DFT results

crystal  symmetry  case  theory  remark  result  expt.
trigonal ordered Hf₀.₅Ti₀.₅SeTe  P3m1  bismuth-for-tellurium substitution (site 2 of 4), substituted fraction x = 1/12  vdW-DF2  doubtful: it includes the strain energy of another functional's geometry  substitution energy 1.32 eV  -
rhombohedral PdGaO₂  R3̄m  -  DFT-PBEsol  -  volume 11.2 Å³ per atom  -
tetragonal ordered Zr₀.₅Ti₀.₅SiTe  P4mm  -  HISS  doubtful: it relaxed to a cell whose proportions differ from the given one's by over 8%  calculated band gap 0.00 eV  -
monoclinic CoPt₄Ni₃Si₈  Pm  iron-for-platinum substitution (site 1 of 4), substituted fraction x = 1/8  DFT-r2SCAN  -  substitution energy 1.09 eV  -
tetragonal VOF (vanadium(III) oxyfluoride)  P4₁2₁2  (001) facet, 6.1 Å thick  DFT-r2SCAN  -  largest spin moment on one atom 1.749 μB  -
tetragonal Ru₂CuAl₃  P4/nmm  neutral boron interstitial, relative to the pure elements, supercell of 24 atoms  AM05  doubtful: it includes the strain energy of another functional's geometry  formation energy 3.00 eV  -
orthorhombic Ti₂NbIn (001) surface  Cmcm  7.1 Å thick  HSE12s  -  work function 4.29 eV  -
rhombohedral ordered In₀.₆₂₅Ga₀.₃₇₅As  R3  aluminum-for-gallium substitution, substituted fraction x = 1/6  DFT-PBEsol  -  substitution energy -0.26 eV  -
tetragonal MgAg₂Cu  I4̄m2  -  EAM (force field)  -  shear modulus (Hill average) 24.67 GPa; Young's modulus (Hill average) 68.40 GPa; elastic constant C11 112.2 GPa; elastic constant C12 97.12 GPa; elastic constant C13 90.67 GPa; elastic constant C33 119.7 GPa  -
rhombohedral NiIn₄  R3̄m  -  DFT-PBEsol  -  density of states within about 0.4 eV of the Fermi level 0.469 states/eV per atom  -
GeSSe  P21/c  sheet, 2 layers  r²SCAN+D3(BJ)  -  cleavage energy 0.26 J/m²  -
tetragonal Hf₄ZrC₂N₃ (110) surface  I4mm  9.1 Å thick  DFT-r2SCAN  -  surface energy 1.60 J/m²  -
Hf4Ni4Bi3Sb  Fmm2  -  DFT-r2SCAN  doubtful: it includes the strain energy of another functional's geometry  energy of mixing from HfNiBi and HfNiSb in the Pmma structure -2.121 meV/atom  -
hexagonal NiPdGe  P6̄2m  -  MACE-MPA-0 (machine-learned potential)  -  volume 13.8 Å³ per atom  -
rhombohedral LaYPS (112̄0) surface  R3m  4.0 Å thick  DFT-HSE06  -  calculated band gap 0.00 eV  -
orthorhombic ordered CuIn₀.₅Al₀.₅Se₂  Fmm2  -  DFT-PBEsol  -  volume 22.7 Å³ per atom  -
monoclinic Zr₃S₃Se₂Te  Cm  2D sheet, thickness 1 layer  TASK  doubtful  electron affinity 4.74 eV  -
rutile-type zirconium oxide  P4₂/mnm  fluorine-for-oxygen substitution, 6.25% F-doped  DFT-r2SCAN  -  calculated widest gap near the Fermi level 4.222 eV; calculated gap between filled and empty levels 0.000 eV  undoped ZrO2 (phase not stated): band gap 5.8 eV
Cu2CdGeSeTe3  Cm  (010) surface, 4.3 Å film  DFT-HSE06  -  surface energy 0.32 J/m²  -
cubic WCr₃ (110) surface  Fm3̄m  6.2 Å thick  PBEsol+SOC  doubtful  net magnetic moment 0.00 μB per atom  -
cubic Ce₂SO₃  Pn3̄m  -  DFT-PBEsol  -  formation energy -2.70 eV per atom  -
tetragonal Hf₄PdCu (110) surface  P4/mmm  11.2 Å thick  DFT-PBEsol  -  work function 3.92 eV  -
trigonal ordered In₀.₇₅Al₀.₂₅As₀.₅Sb₀.₅ (112̄0) surface  P3m1  6.6 Å thick  r²SCAN+D3(BJ)-ATM  doubtful: it includes the strain energy of another functional's geometry  surface energy 0.51 J/m²  -
trigonal Li₁₄MnCuO₉  P3  -  DFT-HSE06  -  largest spin moment on one atom 3.935 μB  -
BaCu2Al  P63/mmc  (10-10) surface, 7.4 Å film  DFT-HSE06  doubtful: it includes the strain energy of another functional's geometry  surface energy 0.98 J/m²  -
CrB-type yttrium monosilicide (001) surface  Cmcm  5.7 Å thick  MACE-MPA-0 (machine-learned potential)  -  surface energy 1.29 J/m²  -
Ba6PdAg5  Cmmm  (010) surface, 16.7 Å film  DFT-HSE06  -  density of states within about 0.2 eV of the Fermi level 0.806 states/eV per atom  -
orthorhombic MnCo₁₀Ni  Pmm2  -  PET-OMat-S (machine-learned potential)  -  volume 10.8 Å³ per atom  -
tetragonal Ir₂SnB₂  I4/mmm  -  DFT-PBEsol  -  volume 12.8 Å³ per atom  -
triclinic ordered Sn₀.₂₅Ge₀.₅Si₀.₂₅Se₁.₇₅S₀.₂₅  P1  -  LAK  doubtful  hole mass (harmonic mean over directions) 0.628 m_e  -
monoclinic LiLa₂MoO₆  P2₁/c  neutral lithium vacancy defect, relative to the pure elements, supercell of 40 atoms  r²SCAN+D3(BJ)  doubtful: it includes the strain energy of another functional's geometry  formation energy 2.88 eV  -
cubic Co₁₁Pb₄Si  Pm3̄m  -  DFT (LDA)  -  net magnetic moment 0.69 μB per atom  -